Computed values

crystal & case & functional & remark & result \\
\hline
H-covered Si(001)-2×1, with one Ge atom just under the site & reaction SiH4(g) + H* → SiH3* + H2(g) (exchange with a surface group; the molecule's Si atom gives one of its own H atoms to the leaving group, and takes the surface's) at a surface Si atom, 2.36 nm² cell & r2SCAN+rVV10 & not checked against measurements; a lower path may exist & activation energy from the adsorbed state 2.39 eV; ΔE$_{TS}$ with reactants at infinite separation as reference 2.20 eV; reverse barrier from the adsorbed products 2.39 eV; overall reaction barrier, maximum energy rise from any state to a subsequent state, including product desorption 2.39 eV \\
amorphous SiO$_2$ after drying, with exposed, strained Si and a free OH coverage of 1.4 per nm² & reaction Ge2H6 → GeH2(GeH3)* + H* (opening one of the surface's Si-O bonds), 1.45 nm² cell & HSE06-D3(BJ)//r2SCAN+rVV10 & r2SCAN+rVV10 missed its lab check on barriers; one patch of a glass that a learned potential made; the slab has a lower form & activation barrier from the adsorbed state 0.66 eV; ΔE‡ relative to the separated reactants -0.03 eV \\
(0001) surface of β-Si$_3$N$_4$ terminated by OH (6.0 nm⁻²) and NH (6.0 nm⁻²) & etch step (*N)2(*NH)SiF + H2O(g) → (*N)2SiF(OH)···*NH2 (H2O adding across the Si-N back bond (to *NH)), 1.50 nm² cell & HSE06-D3(BJ)//r2SCAN+rVV10 with a ωB97M-V cluster correction & r2SCAN+rVV10 missed its lab check on barriers; the surface is metastable, as it has a lower form & activation energy from the adsorbed state 1.98 eV; saddle-point energy relative to the separated-reactant asymptote 1.44 eV; backward activation energy E$_a$,b 0.79 eV \\
Si(110), with one H on each top Si atom & reaction PH3 → PH2* + H* (opening one of the surface's Si-Si bonds), 1.25 nm² cell & rev-vdW-DF2//r2SCAN+rVV10 & r2SCAN+rVV10 missed its lab check on barriers & activation barrier from the adsorbed state 1.81 eV; ΔE‡ relative to the separated reactants 1.66 eV \\
amorphous Al$_2$O$_3$ (7.2 OH per nm²) with Ru(EtCp)2 chemisorbed at a surface O-H site as O-Ru(EtCp)* after loss of one ethylcyclopentadiene molecule & reaction Ru(EtCp)* + H2 → RuH(EtCp)* + H* (with that H on an atom that held the fragment), 1.11 nm² cell & ωB97M-V//r2SCAN+rVV10 & not checked against measurements; one patch of a glass that a learned potential made; the adsorbed molecule has a nearly broken bond; the slab has a lower form & activation barrier from the adsorbed state 1.03 eV \\
amorphous WO$_3$ with an OH density of 4.1 nm⁻², as a model of native W oxide & reaction Ru(C6H6)(chd) → Ru(C6H6)* + chd (Ru(C6H6)(chd) = (benzene)(1,3-cyclohexadiene)ruthenium), 1.46 nm² cell & HSE06-D3(BJ)//r2SCAN+rVV10 & r2SCAN+rVV10 missed its lab check on barriers; a lower path may exist; from a constrained structure, not a true saddle; its electronic state is in doubt; may be too low, as electrons probably enter the slab's coarsely sampled conduction band; one patch of a glass that a learned potential made & activation barrier from the adsorbed state 1.56 eV; ΔE‡ relative to the separated reactants 0.64 eV \\
m-ZrO$_2$(-111) hydroxylated with 4.5 bridging OH nm⁻² & reaction O-H* + RuCpEt(CO)2 → O-RuEt(CO)2* + CpH (RuCpEt(CO)2 = dicarbonyl(cyclopentadienyl)(ethyl)ruthenium), 1.33 nm² cell & HSE06-D3(BJ)//r2SCAN+rVV10 & r2SCAN+rVV10 missed its lab check on barriers & activation barrier from the adsorbed state 1.31 eV; ΔE‡ relative to the separated reactants 0.26 eV \\
GaAs (001) (beta2(2x4) reconstruction, otherwise clean) & reaction H* + H* → H2(g) (recombinative desorption) at a threefold atom at the trench's edge and the dimer atom that it bears (Ga-H and As-H), 2.55 nm² cell & HSE06-D3(BJ)//r2SCAN+rVV10 & r2SCAN+rVV10 missed its lab check on barriers; a higher saddle may lie on the way & E$_{act}$ 1.66 eV; reverse barrier from the adsorbed products 1.39 eV \\
amorphous hydrogenated silicon with 10 at.% hydrogen content (simulated as H$_{12}$Si$_{108}$) & reaction Si-H + HF → Si-F + H2 of one molecule with one Si-H bond, at one 1.49 Å bond picked as typical, with the attacked Si bonded to 2 H and 2 Si, and the leaving H to 1 Si & r2SCAN+rVV10 & barely checked against measurements; a learned potential made the glass; probably about 0.2 eV too low, to judge by coupled cluster on molecules & E$_{act}$ with respect to the molecule's most favorable state next to the bond 0.98 eV \\
hydroxylated β-Ga2O3(010), with 5.8 terminal OH and 5.8 bridging OH per nm² & reaction O-H* + AlMe2(OiPr) → O-AlMe(OiPr)* + CH4 (first ligand exchange), 1.37 nm² cell & rev-vdW-DF2//r2SCAN+rVV10 & r2SCAN+rVV10 missed its lab check on barriers & activation energy from the adsorbed state 0.63 eV; ΔE$_{TS}$ with reactants at infinite separation as reference -1.24 eV; reverse barrier from the adsorbed products 2.12 eV \\
a-InGaZnO$_4$ with 6.9 OH/nm² & etch step *In + *OH + HF(g) → *In-F + H2O(g) (HF turning OH into H2O, with its F going to In), 1.16 nm² cell & ωB97M-V//r2SCAN+rVV10 & not checked against measurements; a higher saddle may lie on the way; one patch of a glass that a learned potential made; the saddle covers only a later part of the step; the surface is metastable, as it has a lower form & barrier height measured from the initial state of the reaction path 0.00 eV; saddle-point energy relative to the separated reactants -0.90 eV; overall activation energy with desorption included, taken as the largest climb from any state to a later one 0.59 eV \\
H-covered 4H-SiC(000-1) & reaction CH3(g) + H* → CH4(g) (abstraction by a radical) at a surface C atom, 0.98 nm² cell & ωB97M-V//r2SCAN+rVV10 & r2SCAN+rVV10 missed its lab check on barriers & activation energy from the adsorbed state 0.47 eV; ΔE$_{TS}$ with reactants at infinite separation as reference 0.35 eV; reverse barrier from the adsorbed products 0.71 eV; overall reaction barrier, maximum energy rise from any state to a subsequent state, including product desorption 0.47 eV \\
bare W(110) slab & reaction C11H19O2* + H2O → Hthd + OH* at a full inhibitor layer of 2,2,6,6-tetramethyl-3,5-heptanedione (enol) (bound by Hthd → C11H19O2* + ½ H2; 1.3 per nm²), 1.48 nm² cell & RPBE//r2SCAN+rVV10 & r2SCAN+rVV10 missed its lab check on layers' densities and losses; a higher saddle may lie on the way & activation barrier from the adsorbed state 0.72 eV; ΔE‡ relative to the separated reactants 0.72 eV \\
a-HfO$_2$ (6.7 OH/nm²) & reaction C4H9S* + H2 → BuSH + H* at a full inhibitor layer of butanethiol (bound by BuSH + OH* → C4H9S* + H2O; 3.3 per nm²), 1.19 nm² cell & HSE06-D3(BJ)//r2SCAN+rVV10 & r2SCAN+rVV10 missed its lab check on layers' densities and losses; one patch of a glass that a learned potential made & activation barrier from the adsorbed state 1.83 eV; ΔE‡ relative to the separated reactants 1.81 eV; energy change of reaction from isolated reactants to adsorbed products 1.64 eV; E(separated products) − E(separated reactants) 2.36 eV; by-product desorption energy 0.72 eV \\
bare Ru(0001) slab & reaction Ru(acac)2(CO)2 → Ru(acac)2(CO)* + CO* (Ru(acac)2(CO)2 = bis(acetylacetonato)dicarbonylruthenium), 1.57 nm² cell & rev-vdW-DF2//r2SCAN+rVV10 & r2SCAN+rVV10 missed its lab check on barriers; the adsorbed molecule has a nearly broken bond & activation barrier from the adsorbed state 0.51 eV \\
fluorinated rutile SnO2(110), with 4.7 terminal F and 4.7 bridging F per nm² & etch step *SnF + HCl(g) → *SnF-Cl + H (on 1 F) (HCl splitting its H-Cl bond), 1.29 nm² cell & rev-vdW-DF2//r2SCAN+rVV10 & not checked against measurements; sensitive to the slab's thickness & activation energy from the adsorbed state 1.03 eV; saddle-point energy relative to the separated reactants 0.74 eV \\
Cu (110) surface, no adsorbates & etch step HBr(g) → Br (on 2 Cu) + H (on 3 Cu) (HBr breaking its H-Br bond), 1.08 nm² cell & r2SCAN+rVV10 & not checked against measurements; no saddle was found & barrier height measured from the initial state of the reaction path 0.00 eV \\
Ge(100)-(2×1):H with one H per dimer atom & etch step (*Ge)2(*GeH)GeH + H2O(g) + H2O(g) → (*Ge)2GeH(OH) + *GeH2 + H2O(g) (H2O breaking the Ge-Ge dimer bond, with a second H2O as the proton's relay), 1.28 nm² cell & HSE06-D3(BJ)//r2SCAN+rVV10 & r2SCAN+rVV10 missed its lab check on barriers & activation energy from the adsorbed state 1.17 eV; saddle-point energy relative to the separated-reactant asymptote 0.64 eV; reverse barrier from the adsorbed products 0.86 eV; effective barrier (largest energy rise from an earlier to a later state along the pathway, including desorption) 1.17 eV \\
unpassivated TiN(100) surface & reaction Hf(NMe2)3* → Hf(NMe2)2* + NMe2* (further dissociation; following Hf(NMe2)4 → Hf(NMe2)3* + NMe2*; the grafted Hf is bonded to one N of the surface), 1.16 nm² cell & rev-vdW-DF2//r2SCAN+rVV10 & not checked against measurements; its electronic state is in doubt & E$_{act}$ 1.71 eV \\
a-TiO$_2$ (4.1 OH/nm²) & reaction OH* + AcOH → OAc* + H2O (AcOH = acetic acid), 1.46 nm² cell & rev-vdW-DF2//r2SCAN+rVV10 & r2SCAN+rVV10 missed its lab check on barriers; one patch of a glass that a learned potential made & activation barrier from the adsorbed state 0.23 eV; ΔE‡ relative to the separated reactants -0.95 eV \\
bare GaN(10-10) & reaction Hf(NMe2)4 → Hf(NMe2)3* + NMe2* (dissociative adsorption), 0.99 nm² cell & ωB97M-V//r2SCAN+rVV10 & r2SCAN+rVV10 missed its lab check on barriers; a higher saddle may lie on the way; crowded by its periodic images; other bonds change too & activation energy from the adsorbed state 0.52 eV; ΔE$_{TS}$ with reactants at infinite separation as reference -4.56 eV; ΔE‡_rev 0.08 eV \\
bare Mo(110) slab & reaction Ta(NtBu)(NMe2)3 → Ta(NtBu)(NMe2)2* + NMe2* (Ta(NtBu)(NMe2)3 = (tert-butylimido)tris(dimethylamido)tantalum), 1.12 nm² cell & rev-vdW-DF2//r2SCAN+rVV10 & r2SCAN+rVV10 missed its lab check on barriers & activation barrier from the adsorbed state 0.23 eV; ΔE‡ relative to the separated reactants -3.40 eV \\